Cu2HfS4Zn (I-42m), biaxially strained by +0.8% in the (001) plane / PBEsol+U / strain energy per atom: 0.552 meV atom⁻¹ / direction-averaged in-plane stress σip (positive for tension): 0.634 GPa
scheelite strontium tungstate (I4_1/a), ε_[110] = +1.6%, uniaxial / r²SCAN+D3(BJ) / strain energy per atom: 1.182 meV atom⁻¹ / longitudinal stress in uniaxial tension (+) or compression (−): 1.599 GPa
AlGa5N6 (Cmmm), biaxially strained by -1% in the (001) plane / MS-B86bl / strain energy per atom: 2.330 meV atom⁻¹ / direction-averaged in-plane stress σip (positive for tension): -3.866 GPa
BBiS4Sr (C2/m), biaxially strained by -2.4% in the (100) plane / MACE-MPA-0 (machine-learned potential) / strain energy per atom: 6.136 meV atom⁻¹ / direction-averaged in-plane stress σip (positive for tension): -1.799 GPa
Sr2Ca2SbBiO (I4mm), -1% uniaxial strain along [001] / GGA-PBEsol / strain energy per atom: 0.652 meV atom⁻¹ / longitudinal stress in uniaxial tension (+) or compression (−): -0.774 GPa
AlGaMgS2SeTe (P1), under biaxial strain of +1.6% in the (001) plane, other dimensions fixed / GGA-PBEsol / strain energy per atom: 3.174 meV atom⁻¹ / direction-averaged in-plane stress σip (positive for tension): 1.232 GPa
AsGa2InSb2 (Imm2), ε_[001] = +1.5%, uniaxial / N12 / strain energy per atom: 1.065 meV atom⁻¹ / longitudinal stress in uniaxial tension (+) or compression (−): 0.858 GPa
BIn2NP2 (Cm), ε_[001] = -2.25%, uniaxial / r²SCAN / strain energy per atom: 3.272 meV atom⁻¹ / longitudinal stress in uniaxial tension (+) or compression (−): -2.686 GPa
Al3PSb2 (I-4m2), biaxially strained by +1% in the (110) plane / GGA-PBEsol / strain energy per atom: 1.423 meV atom⁻¹ / direction-averaged in-plane stress σip (positive for tension): 0.890 GPa
palmierite-type Ba3Nb2O8, biaxially strained by -3% in the (10-10) plane / LDA / strain energy per atom: 16.31 meV atom⁻¹ / direction-averaged in-plane stress σip (positive for tension): -5.430 GPa
diamond (carbon), [001]–[110] shear strain: +1.12% / PET-OMAD-S (machine-learned potential) / strain energy per atom: 1.141 meV atom⁻¹ / shear stress σs: 5.855 GPa
As2Mg (I4_122), [110]–[001] shear strain: +3.6% / rSCAN / strain energy per atom: 2.614 meV atom⁻¹ / shear stress σs: 0.958 GPa
Al2As2GaSb (I-4m2), uniaxial ε_[100] = +2.25%, ε⊥ = 0 / GGA-PBEsol / strain energy per atom: 4.360 meV atom⁻¹ / longitudinal stress in uniaxial tension (+) or compression (−): 2.508 GPa
MgCdSSe (P3m1), +2% biaxial strain in the (0001) plane / AM05 / strain energy per atom: 5.269 meV atom⁻¹ / direction-averaged in-plane stress σip (positive for tension): 1.628 GPa
LaNi3Cu2 (P6/mmm), +1.2% biaxial strain in the (0001) plane / PET-OMat-S (machine-learned potential) / strain energy per atom: 2.791 meV atom⁻¹ / direction-averaged in-plane stress σip (positive for tension): 2.475 GPa
wurtzite beryllia (P6_3mc), uniaxial ε_[11-20] = +2%, ε⊥ = 0 / r²SCAN / strain energy per atom: 3.454 meV atom⁻¹ / longitudinal stress in uniaxial tension (+) or compression (−): 8.534 GPa
Al3AsInP3 (Pmm2), under biaxial strain of +1.5% in the (001) plane, other dimensions fixed / r²SCAN / strain energy per atom: 5.566 meV atom⁻¹ / direction-averaged in-plane stress σip (positive for tension): 2.581 GPa
AuLa2LiO2Te2 (P-4m2), biaxially strained by +0.75% in the (001) plane / r²SCAN / strain energy per atom: 0.911 meV atom⁻¹ / direction-averaged in-plane stress σip (positive for tension): 0.885 GPa
AlGaGe2Ta8 (P422), biaxially strained by +1.2% in the (001) plane / HISS+SOC (remark: doubtful) / strain energy per atom: 6.639 meV atom⁻¹
MnP-type nickel germanide, uniaxial ε_[010] = +3%, ε⊥ = 0 / r²SCAN (remark: doubtful) / strain energy per atom: 7.324 meV atom⁻¹
Cs2HgPo2 (C2/m), ε_[001] = +0.5%, uniaxial / PET-MAD-S 1.6 (machine-learned potential) / strain energy per atom: 0.334 meV atom⁻¹ / longitudinal stress in uniaxial tension (+) or compression (−): 0.094 GPa
Ba2BiKO5 (Immm), under biaxial strain of -3% in the (010) plane, other dimensions fixed / r²SCAN / strain energy per atom: 23.76 meV atom⁻¹ / direction-averaged in-plane stress σip (positive for tension): -7.223 GPa
hexagonal germanium oxide, biaxially strained by -3% in the (0001) plane / LDA / strain energy per atom: 5.954 meV atom⁻¹ / direction-averaged in-plane stress σip (positive for tension): -2.647 GPa
Si7Sn (Cm), under biaxial strain of +1.6% in the (001) plane, other dimensions fixed / GFN1-xTB (tight binding) / strain energy per atom: 6.602 meV atom⁻¹ / direction-averaged in-plane stress σip (positive for tension): 2.749 GPa
AsB2P (Pmc2_1), biaxially strained by +2.4% in the (001) plane / rSCAN / strain energy per atom: 18.66 meV atom⁻¹ / direction-averaged in-plane stress σip (positive for tension): 9.494 GPa
CuHfInPd (F-43m), biaxially strained by +1.5% in the (110) plane / SevenNet-l3i5 (machine-learned potential) / strain energy per atom: 3.514 meV atom⁻¹ / direction-averaged in-plane stress σip (positive for tension): 2.117 GPa
beta-NNbO, under biaxial strain of +1.5% in the (010) plane, other dimensions fixed / PET-OMat-S+D3(BJ) (machine-learned potential) / strain energy per atom: 7.889 meV atom⁻¹ / direction-averaged in-plane stress σip (positive for tension): 7.459 GPa
Sn2Ge3S2Se3 (R3m), -2.25% uniaxial strain along [0001], other dimensions held / MACE-MPA-0 (machine-learned potential) / strain energy per atom: 0.838 meV atom⁻¹ / longitudinal stress in uniaxial tension (+) or compression (−): -0.467 GPa
BrCs2I3Pb (Immm), biaxially strained by +0.8% in the (001) plane / GGA-PBEsol / strain energy per atom: 0.668 meV atom⁻¹ / direction-averaged in-plane stress σip (positive for tension): 0.265 GPa
Ge4Sn (Imma), under biaxial strain of +2.4% in the (100) plane, other dimensions fixed / PET-OMat-S (machine-learned potential) / strain energy per atom: 10.92 meV atom⁻¹ / direction-averaged in-plane stress σip (positive for tension): 2.666 GPa
CdSSe5Zn5 (Cm), [001]–[010] shear strain: +1.2% / Stillinger-Weber (force field) / strain energy per atom: 0.330 meV atom⁻¹ / shear stress σs: 0.370 GPa
AsIn4NPSb (Cm), ε_[010] = +1.5%, uniaxial / HSE / strain energy per atom: 1.655 meV atom⁻¹ / longitudinal stress in uniaxial tension (+) or compression (−): 1.429 GPa